Computed values

Calculations on Sn3S5Se (space group P3m1) (at 1.5 GPa) with PBE+D3(BJ) (remark: doubtful) yield a hole mass (harmonic mean over directions) of 0.704 m_e.

Calculations on Hf3ZrS8 (space group C2/m) (ε = +3% along [001], all other strain components zero) with rev-vdW-DF2 yield a hole mass (harmonic mean over directions) of 0.693 m_e, an energy relative to the unstrained cell of 8.847 meV/atom and a uniaxial stress, positive in tension of 4.260 GPa.

Calculations on BiSi2NbO8 (space group I-4m2) (uniaxially strained by +2.25% along [001]) with GGA-PBE yield a hole mass (harmonic mean over directions) of 0.561 m_e, an energy relative to the unstrained cell of 6.055 meV/atom and a uniaxial stress, positive in tension of 7.282 GPa.

With GGA-PBEsol, we obtain for ZnZrBr6 (space group R-3) a hole mass (harmonic mean over directions) of 0.668 m_e.

Calculations on ScCu2GaO4 (space group P-3m1) (P = 6 GPa) with GGA-PBEsol (remark: doubtful) yield a hole mass (harmonic mean over directions) of 0.958 m_e.

Calculations on InGa4AlN6 (space group Cm) (-1% isotropic strain within the (010) plane) with GGA-PBEsol yield a hole mass (harmonic mean over directions) of 0.519 m_e, an energy relative to the unstrained cell of 2.749 meV/atom and a mean in-plane stress, positive in tension of -3.613 GPa.

Calculations on LiAgCS3 (space group Cc) with LAK yield a hole mass (harmonic mean over directions) of 1.094 m_e.

Calculations on Ga6AlP3As4 (space group R3m) (uniaxially strained by -3% along [11-20]) with GGA-PBEsol yield a hole mass (harmonic mean over directions) of 0.165 m_e, an energy relative to the unstrained cell of 7.988 meV/atom and a uniaxial stress, positive in tension of -3.914 GPa.

With TPSS, we obtain for Na2PtO2 (space group Immm) (+2.4% isotropic strain within the (001) plane) (remark: doubtful) a hole mass (harmonic mean over directions) of 2.312 m_e.

With GGA-PBEsol, we obtain for Ba2HfPbO6 (space group I4/m) (remark: doubtful) a hole mass (harmonic mean over directions) of 2.533 m_e.

Calculations on GeZr2O6 (space group C222) with PBE+U (remark: doubtful) yield a hole mass (harmonic mean over directions) of 3.256 m_e.

Calculations on MnTiO2Br2 (space group Pmm2) with r²SCAN (remark: doubtful: the gap is so narrow that the bands may be inverted) yield a hole mass (harmonic mean over directions) of 1.047 m_e.